Simulation summary

compound	system	method	remark	quadrupole coupling C_Q of ⁷¹Ga [MHz]	field-gradient asymmetry η
low-density a-InGaZnO₄ (ρ = 5.53 g/cm³)	Ga atom (bonded to 4 O; 3.07 Å from the defect) at an O vacancy holding two H (charge +2; as one H on metal and a hydroxyl; the missing O was bonded to 4 In; nearest metals In at 2.3 Å, In at 2.3 Å, In at 2.3 Å, In at 2.6 Å and Ga at 3.6 Å)	r2SCAN meta-GGA	such values missed their lab check; a learned potential made the glass	15.9	0.84